crystal; space group; theory; result
orthorhombic NiSn4; #70; r2SCAN; "Ni 3d electron count per atom (filled states) 8.9; centroid of the occupied Ni 3d PDOS (E_F = 0) -2.08 eV; Sn 5s electron count per atom (filled states) 1.5; centroid of the occupied Sn 5s PDOS (E_F = 0) -7.24 eV; Sn 5p electron count per atom (filled states) 2.5; centroid of the occupied Sn 5p PDOS (E_F = 0) -3.39 eV"
BiAuSeS; R3m; r2SCAN+rVV10; "Bi 6s electron count per atom (filled states) 2.0; occupied Bi 6s band center relative to the valence band maximum -10.19 eV; Bi 6p electron count per atom (filled states) 2.2; Au 5d electron count per atom (filled states) 9.6; occupied Au 5d band center relative to the valence band maximum -2.77 eV; Se 4p electron count per atom (filled states) 4.6"
monoclinic Co3FeLi3O8; #12; r2SCAN+U; "Co 3d electron count per atom (filled states) 7.2; occupied Co 3d band center relative to the valence band maximum -2.07 eV; Fe 3d electron count per atom (filled states) 5.9; occupied Fe 3d band center relative to the valence band maximum -4.30 eV; O 2p electron count per atom (filled states) 5.0; occupied O 2p band center relative to the valence band maximum -3.45 eV"
tetragonal phosphonium bromide; #129; r2SCAN+rVV10; "P 3p electron count per atom (filled states) 3.1; H 1s electron count per atom (filled states) 0.8; occupied H 1s band center relative to the valence band maximum -5.27 eV; Br 4p electron count per atom (filled states) 5.7; occupied Br 4p band center relative to the valence band maximum -0.53 eV"
hexagonal Co6Si6Ti; #191; r2SCAN; "Ti 3d electron count per atom (filled states) 3.0; centroid of the occupied Ti 3d PDOS (E_F = 0) -2.43 eV; Co 3d electron count per atom (filled states) 8.0; centroid of the occupied Co 3d PDOS (E_F = 0) -2.21 eV; Si 3p electron count per atom (filled states) 2.9; centroid of the occupied Si 3p PDOS (E_F = 0) -4.66 eV"
SrSiN2; Pna21; r2SCAN; "Si 3p electron count per atom (filled states) 1.2; occupied Si 3p band center relative to the valence band maximum -4.62 eV; N 2p electron count per atom (filled states) 4.7; occupied N 2p band center relative to the valence band maximum -2.56 eV"
La3Ru3Zn; P21/m; r2SCAN; "La 5d electron count per atom (filled states) 2.2; centroid of the occupied La 5d PDOS (E_F = 0) -2.08 eV; La 4f electron count per atom (filled states) 0.2; centroid of the occupied La 4f PDOS (E_F = 0) -1.48 eV; Ru 4d electron count per atom (filled states) 7.4; centroid of the occupied Ru 4d PDOS (E_F = 0) -1.90 eV"
orthorhombic La3Zn8; #71; r2SCAN; "La 5d electron count per atom (filled states) 2.7; centroid of the occupied La 5d PDOS (E_F = 0) -1.70 eV; La 4f electron count per atom (filled states) 0.2; centroid of the occupied La 4f PDOS (E_F = 0) -1.21 eV; Zn 3d electron count per atom (filled states) 10; centroid of the occupied Zn 3d PDOS (E_F = 0) -7.25 eV"
UH2Te; Pmmn; r2SCAN; "U 6d electron count per atom (filled states) 2.6; U 5f electron count per atom (filled states) 3.0; occupied U 5f band center relative to the valence band maximum -0.87 eV; H 1s electron count per atom (filled states) 1.0; occupied H 1s band center relative to the valence band maximum -4.26 eV; Te 5s electron count per atom (filled states) 1.6"
orthorhombic Au2Ba8NPd; #65; r2SCAN; "Ba 5p electron count per atom (filled states) 6.0; centroid of the occupied Ba 5p PDOS (E_F = 0) -14.40 eV; Pd 4d electron count per atom (filled states) 9.7; centroid of the occupied Pd 4d PDOS (E_F = 0) -3.01 eV; Au 5d electron count per atom (filled states) 9.8; centroid of the occupied Au 5d PDOS (E_F = 0) -4.82 eV"
rhombohedral BaGaInPd; #160; r2SCAN; "In 5p electron count per atom (filled states) 2.3; centroid of the occupied In 5p PDOS (E_F = 0) -2.37 eV; Ga 4s electron count per atom (filled states) 1.3; centroid of the occupied Ga 4s PDOS (E_F = 0) -6.28 eV; Ga 4p electron count per atom (filled states) 2.4; centroid of the occupied Ga 4p PDOS (E_F = 0) -2.55 eV"
orthorhombic Ga2LaPd5; #71; r2SCAN; "La 5d electron count per atom (filled states) 1.9; centroid of the occupied La 5d PDOS (E_F = 0) -2.60 eV; La 4f electron count per atom (filled states) 0.2; centroid of the occupied La 4f PDOS (E_F = 0) -2.16 eV; Pd 4d electron count per atom (filled states) 9.3; centroid of the occupied Pd 4d PDOS (E_F = 0) -3.13 eV"